DFT results

HSE gives Zn7S3Te4 (#44) (+1.5% [001]/[100] shear strain) a theoretical band gap of 1.55 eV.
HISS gives AlIn3Sb4 (#6) (in the unit cell of Ga3AlSb4) a theoretical band gap of 1.36 eV.